{"compound": "BaZn4Sn3", "space_group": "P4/mmm", "method": "r2SCAN meta-GGA", "smallest zinc–zinc separation d_min [Å]": 2.72, "closest Zn–Sn contact distance [Å]": 2.74, "closest Ba–Zn contact distance [Å]": 3.64}
{"compound": "TlMnPaO6", "space_group": "P312", "method": "r2SCAN meta-GGA", "closest Mn–O contact distance [Å]": 1.92, "closest Pa–O contact distance [Å]": 2.20, "closest Tl–O contact distance [Å]": 2.23}
{"compound": "Sc2Zn16In", "space_group": "R3m", "method": "r2SCAN meta-GGA", "smallest zinc–zinc separation d_min [Å]": 2.46, "closest Zn–In contact distance [Å]": 2.68, "closest Sc–Zn contact distance [Å]": 2.92}
{"compound": "ZrW3Fe8", "space_group": "P3m1, no. 156", "method": "r2SCAN meta-GGA", "smallest iron–iron separation d_min [Å]": 2.38, "closest W–Fe contact distance [Å]": 2.70, "closest Zr–Fe contact distance [Å]": 2.84}
{"compound": "WFe2", "space_group": "P63/mmc", "method": "r2SCAN meta-GGA", "smallest iron–iron separation d_min [Å]": 2.35, "closest W–Fe contact distance [Å]": 2.77}
{"compound": "CuInHfS3", "space_group": "P2_1/m, no. 11", "method": "r2SCAN meta-GGA", "closest Cu–S contact distance [Å]": 2.30, "closest Hf–S contact distance [Å]": 2.49, "closest In–S contact distance [Å]": 3.15}
{"compound": "CoPd", "space_group": "R-3m, no. 166", "method": "r2SCAN meta-GGA", "closest Co–Pd contact distance [Å]": 2.63}
{"compound": "CaLaCu3", "space_group": "Cmcm, no. 63", "method": "r2SCAN meta-GGA", "smallest copper–copper separation d_min [Å]": 2.46, "closest Ca–Cu contact distance [Å]": 2.95, "closest La–Cu contact distance [Å]": 3.16}
{"compound": "Sr2Rh5Zn12", "space_group": "R-3m, no. 166", "method": "r2SCAN meta-GGA", "smallest rhodium–rhodium separation d_min [Å]": 2.53, "smallest zinc–zinc separation d_min [Å]": 2.56, "closest Rh–Zn contact distance [Å]": 2.57, "closest Sr–Rh contact distance [Å]": 3.17}
{"compound": "Sc2HfCu4Si4", "space_group": "Immm, no. 71", "method": "r2SCAN meta-GGA", "closest Cu–Si contact distance [Å]": 2.34, "closest Hf–Si contact distance [Å]": 2.78, "closest Sc–Si contact distance [Å]": 2.83}
{"compound": "Zr3NiPdAuAl3", "space_group": "P-6", "method": "r2SCAN meta-GGA", "closest Ni–Al contact distance [Å]": 2.54, "closest Pd–Al contact distance [Å]": 2.63, "closest Au–Al contact distance [Å]": 2.65, "closest Zr–Ni contact distance [Å]": 2.71}
{"compound": "Tl3ScCr2Se6", "space_group": "C2/m, no. 12", "method": "r2SCAN meta-GGA", "closest Cr–Se contact distance [Å]": 2.58, "closest Sc–Se contact distance [Å]": 2.70, "closest Tl–Se contact distance [Å]": 3.23}
{"compound": "AuZn2", "space_group": "Cmcm, no. 63", "method": "r2SCAN meta-GGA", "smallest zinc–zinc separation d_min [Å]": 2.68, "closest Au–Zn contact distance [Å]": 2.70}
{"compound": "C10H8Br2HgN2S2", "space_group": "C2/c", "method": "r²SCAN+rVV10", "closest H–C contact distance [Å]": 1.08, "closest N–C contact distance [Å]": 1.33, "smallest carbon–carbon separation d_min [Å]": 1.38, "closest C–S contact distance [Å]": 1.77, "closest N–Hg contact distance [Å]": 2.44, "closest Hg–Br contact distance [Å]": 2.52}
{"compound": "Ba3Cu2Au4", "space_group": "C2/m, no. 12", "method": "r2SCAN meta-GGA", "closest Cu–Au contact distance [Å]": 2.58, "closest Ba–Au contact distance [Å]": 3.38}
{"compound": "Rb3Bi2As", "space_group": "C2/c, no. 15", "method": "r²SCAN+rVV10", "closest Bi–As contact distance [Å]": 2.77, "closest Rb–As contact distance [Å]": 3.62}
{"compound": "K2BiCu3F12", "space_group": "R-3m, no. 166", "method": "r2SCAN meta-GGA", "closest Cu–F contact distance [Å]": 1.89, "closest Bi–F contact distance [Å]": 2.41, "closest K–F contact distance [Å]": 2.60}
{"compound": "Pd8As2P", "space_group": "C2/m, no. 12", "method": "r2SCAN meta-GGA", "closest Pd–P contact distance [Å]": 2.39, "closest Pd–As contact distance [Å]": 2.40}
{"compound": "Sr3GaAlSn2", "space_group": "Imm2, no. 44", "method": "r2SCAN meta-GGA", "closest Ga–Al contact distance [Å]": 2.46, "closest Al–Sn contact distance [Å]": 2.72, "closest Ga–Sn contact distance [Å]": 2.72, "closest Sr–Ga contact distance [Å]": 3.41, "closest Sr–Al contact distance [Å]": 3.44}
{"compound": "La3Sc2Ag3", "space_group": "Immm, no. 71", "method": "r2SCAN meta-GGA", "closest Sc–Ag contact distance [Å]": 2.87, "closest La–Ag contact distance [Å]": 3.26}
{"compound": "V8CN2", "space_group": "C2/m, no. 12", "method": "r2SCAN meta-GGA", "closest V–C contact distance [Å]": 1.92, "closest V–N contact distance [Å]": 1.93}
{"compound": "Pd4Cu3", "space_group": "R-3m, no. 166", "method": "r2SCAN meta-GGA", "closest Pd–Cu contact distance [Å]": 2.48}
{"compound": "MnAu2Zn3", "space_group": "Cmmm, no. 65", "method": "r2SCAN meta-GGA", "closest Au–Zn contact distance [Å]": 2.73, "closest Mn–Au contact distance [Å]": 2.75}
{"compound": "C16H20N10O4S2Zn", "space_group": "P-1, no. 2", "method": "r²SCAN+rVV10", "closest C–S contact distance [Å]": 1.63, "closest Zn–N contact distance [Å]": 2.08}
{"compound": "SrZrPt2", "space_group": "P4/mmm, no. 123", "method": "r2SCAN meta-GGA", "closest Zr–Pt contact distance [Å]": 2.82, "closest Sr–Pt contact distance [Å]": 3.32}
{"compound": "K2BiAuCl6", "space_group": "P1, no. 1", "method": "r²SCAN+rVV10", "closest Au–Cl contact distance [Å]": 2.28, "closest Bi–Cl contact distance [Å]": 2.59, "closest K–Cl contact distance [Å]": 3.05}
{"compound": "La2Pt4SbAs3", "space_group": "P-4m2, no. 115", "method": "r2SCAN meta-GGA", "closest Pt–As contact distance [Å]": 2.46, "closest Pt–Sb contact distance [Å]": 2.62, "closest La–Pt contact distance [Å]": 3.28}
{"compound": "Cr3Pt12In", "space_group": "P4/mmm, no. 123", "method": "r2SCAN meta-GGA", "closest Cr–Pt contact distance [Å]": 2.74, "smallest platinum–platinum separation d_min [Å]": 2.74, "closest Pt–In contact distance [Å]": 2.78}
{"compound": "Ba2YMnTe5", "space_group": "Cmc2_1, no. 36", "method": "r²SCAN+rVV10", "closest Mn–Te contact distance [Å]": 2.62, "closest Y–Te contact distance [Å]": 2.99, "closest Ba–Te contact distance [Å]": 3.44}
{"compound": "Ba4O3F", "space_group": "Pm-3m, no. 221", "method": "r2SCAN meta-GGA", "closest Ba–F contact distance [Å]": 2.76, "closest Ba–O contact distance [Å]": 2.76}
{"compound": "Pb2PdUS5", "space_group": "Cmc2_1, no. 36", "method": "r2SCAN meta-GGA", "closest Pd–S contact distance [Å]": 2.35, "closest U–S contact distance [Å]": 2.64, "closest Pb–S contact distance [Å]": 2.78}
{"compound": "ScMgIr2", "space_group": "P4/mmm, no. 123", "method": "r2SCAN meta-GGA", "closest Mg–Ir contact distance [Å]": 2.71, "closest Sc–Ir contact distance [Å]": 2.75}